Computed values

When Ba3Pd2In (P21/c, #14) is calculated with DFT-r2SCAN, the plasma frequency ω_p is 1.47 eV, the RMS Fermi velocity is 1.95 ×10⁵ m/s, the ρλ is 48.3 ×10⁻¹⁶ Ω m², the ħω_p,min is 1.19 eV, the maximum plasma frequency is 1.74 eV and the resistivity–mean free path product along the best axis is 35.9 ×10⁻¹⁶ Ω m².
When Sc2RuSnC (P4/mmm, #123) is calculated with DFT-r2SCAN, the plasma frequency ω_p is 5.07 eV, the RMS Fermi velocity is 5.71 ×10⁵ m/s, the ρλ is 11.3 ×10⁻¹⁶ Ω m², the ħω_p,min is 4.77 eV, the maximum plasma frequency is 5.64 eV and the resistivity–mean free path product along the best axis is 8.81 ×10⁻¹⁶ Ω m².
When C20H20AsF6O4S12 (P-1) is calculated with r2SCAN+rVV10, the plasma frequency ω_p is 0.60 eV, the RMS Fermi velocity is 1.51 ×10⁵ m/s, the ρλ is 223 ×10⁻¹⁶ Ω m², the ħω_p,min is 0.02 eV, the maximum plasma frequency is 0.99 eV and the resistivity–mean free path product along the best axis is 83.0 ×10⁻¹⁶ Ω m².
When CaAu3Sn (P4/nmm, #129) is calculated with DFT-r2SCAN, the plasma frequency ω_p is 4.39 eV, the RMS Fermi velocity is 6.34 ×10⁵ m/s, the ρλ is 17.6 ×10⁻¹⁶ Ω m², the ħω_p,min is 4.14 eV, the maximum plasma frequency is 4.84 eV and the resistivity–mean free path product along the best axis is 14.4 ×10⁻¹⁶ Ω m².
We ran DFT-r2SCAN on CuZrSnS4 (Imma, #74) and found that its plasma frequency ω_p is 2.39 eV, its RMS Fermi velocity is 3.92 ×10⁵ m/s, its ρλ is 37.3 ×10⁻¹⁶ Ω m², its ħω_p,min is 1.80 eV, its maximum plasma frequency is 3.04 eV and its resistivity–mean free path product along the best axis is 26.7 ×10⁻¹⁶ Ω m².
We ran DFT-r2SCAN on double perovskite Sr2CeIrO6 and found that its plasma frequency ω_p is 0.41 eV, its RMS Fermi velocity is 0.84 ×10⁵ m/s, its ρλ is 286 ×10⁻¹⁶ Ω m², its ħω_p,min is 0.35 eV, its maximum plasma frequency is 0.46 eV and its resistivity–mean free path product along the best axis is 258 ×10⁻¹⁶ Ω m².
We ran r2SCAN+rVV10 on CdSnBi2 (I-42d, #122) and found that its plasma frequency ω_p is 0.57 eV, its RMS Fermi velocity is 3.47 ×10⁵ m/s and its ρλ is 575 ×10⁻¹⁶ Ω m².
We ran DFT-r2SCAN on TmPdGa2 (Cmcm, #63) and found that its plasma frequency ω_p is 4.63 eV, its RMS Fermi velocity is 6.47 ×10⁵ m/s, its ρλ is 15.4 ×10⁻¹⁶ Ω m², its ħω_p,min is 4.48 eV, its maximum plasma frequency is 4.82 eV and its resistivity–mean free path product along the best axis is 13.6 ×10⁻¹⁶ Ω m².
We ran DFT-r2SCAN on AlZr4N3 (P63/mmc) and found that its plasma frequency ω_p is 2.55 eV, its RMS Fermi velocity is 3.66 ×10⁵ m/s, its ρλ is 29.8 ×10⁻¹⁶ Ω m², its ħω_p,min is 2.53 eV, its maximum plasma frequency is 2.59 eV and its resistivity–mean free path product along the best axis is 29.5 ×10⁻¹⁶ Ω m².
When SrNi3Sn2 (C2/m, #12) is calculated with DFT-r2SCAN, the plasma frequency ω_p is 3.36 eV, the RMS Fermi velocity is 3.77 ×10⁵ m/s, the ρλ is 17.8 ×10⁻¹⁶ Ω m², the ħω_p,min is 2.08 eV, the maximum plasma frequency is 4.17 eV and the resistivity–mean free path product along the best axis is 11.5 ×10⁻¹⁶ Ω m².
When RhZnGa2 (Cmcm, #63) is calculated with DFT-r2SCAN, the plasma frequency ω_p is 5.59 eV, the RMS Fermi velocity is 6.51 ×10⁵ m/s, the ρλ is 11.4 ×10⁻¹⁶ Ω m², the ħω_p,min is 4.05 eV, the maximum plasma frequency is 7.32 eV and the resistivity–mean free path product along the best axis is 7.20 ×10⁻¹⁶ Ω m².
When Ta5Mo4Ni (P4/mmm, #123) is calculated with DFT-r2SCAN, the plasma frequency ω_p is 4.75 eV, the RMS Fermi velocity is 4.66 ×10⁵ m/s, the ρλ is 11.7 ×10⁻¹⁶ Ω m², the ħω_p,min is 3.65 eV, the maximum plasma frequency is 5.22 eV and the resistivity–mean free path product along the best axis is 9.65 ×10⁻¹⁶ Ω m².
When MnPt3Ga2 (C2/m, #12) is calculated with DFT-r2SCAN, the plasma frequency ω_p is 3.77 eV, the RMS Fermi velocity is 6.11 ×10⁵ m/s, the ρλ is 22.7 ×10⁻¹⁶ Ω m², the ħω_p,min is 2.51 eV, the maximum plasma frequency is 4.90 eV and the resistivity–mean free path product along the best axis is 14.7 ×10⁻¹⁶ Ω m².
We ran DFT-r2SCAN on EuYbSn (P63/mmc) and found that its plasma frequency ω_p is 1.36 eV, its RMS Fermi velocity is 1.58 ×10⁵ m/s, its ρλ is 57.1 ×10⁻¹⁶ Ω m², its ħω_p,min is 1.29 eV, its maximum plasma frequency is 1.48 eV and its resistivity–mean free path product along the best axis is 48.5 ×10⁻¹⁶ Ω m².
We ran DFT-r2SCAN on Hf8Bi (I4/mmm, #139) and found that its plasma frequency ω_p is 2.84 eV, its RMS Fermi velocity is 3.01 ×10⁵ m/s, its ρλ is 19.8 ×10⁻¹⁶ Ω m², its ħω_p,min is 2.73 eV, its maximum plasma frequency is 2.90 eV and its resistivity–mean free path product along the best axis is 19.1 ×10⁻¹⁶ Ω m².
When Fe2Pd6Sb (Fmmm, #69) is calculated with DFT-r2SCAN, the plasma frequency ω_p is 3.42 eV, the RMS Fermi velocity is 4.32 ×10⁵ m/s, the ρλ is 19.2 ×10⁻¹⁶ Ω m², the ħω_p,min is 2.30 eV, the maximum plasma frequency is 4.26 eV and the resistivity–mean free path product along the best axis is 12.5 ×10⁻¹⁶ Ω m².